At the r2SCAN+rVV10 level, Ge-doped tetragonal Hf0.5Zr0.5O2 (P42/nmc) with 6.25% of the cation sites substituted (on a (111) polar-phase template at -2% epitaxial strain, in its own energetically favored orientation, one Hf15Zr15Ge2O64 quasirandom configuration) (remark: the tetragonal cell is distorted, and is tetragonal only on average) shows an ECN(Ge) of 4.0, an average bond length of Ge of 1.785 angstrom, an ECN(Hf) of 6.4, an average bond length of Hf of 2.119 angstrom, an ECN(Zr) of 6.6 and an average bond length of Zr of 2.141 angstrom.
At the r2SCAN+rVV10 level, polar orthorhombic (Pca21) ZrO2 with Ge on 6.25% of the cation sites (on a (001) polar-phase template at 0% epitaxial strain, in its own energetically favored orientation, one Zr30Ge2O64 quasirandom configuration) shows an ECN(Ge) of 5.6, an average bond length of Ge of 1.917 angstrom, an ECN(Zr) of 6.5, an average bond length of Zr of 2.135 angstrom, an ECN(O) of 3.2 and an average bond length of O of 2.115 angstrom.